According to r²SCAN, the Cl_O-O_i associate in α-Al2O3 in R-3c (charge state +1) (remark: such values missed their lab check, which had only other elements) has an initial-state Al 2p core-level shift ΔE_B with respect to the perfect crystal for the atom at 1.4 Å from the defect centre of 0.27 eV, an initial-state Al 2p core-level shift ΔE_B with respect to the perfect crystal for the atom at 2.2 Å from the defect centre of 0.42 eV, an Al 2p E_B(defective) − E_B(pristine), initial state only, single atom, 3rd highest value of 3 kinds of site at 3.0 Å from the defect centre of 0.42 eV, an initial-state Al 2p core-level binding energy shift relative to the pristine crystal for an atom 3.0 Å from the defect center (2nd highest value among 3 inequivalent site types at that distance) of 0.60 eV, an initial-state Al 2p core-level binding-energy shift relative to the perfect crystal (single atom 3.0 Å from the defect center, highest value among 3 inequivalent sites at that distance) of 0.82 eV and an initial-state Al 2p core-level shift ΔE_B with respect to the perfect crystal for the atom at 3.1 Å from the defect centre of 0.72 eV.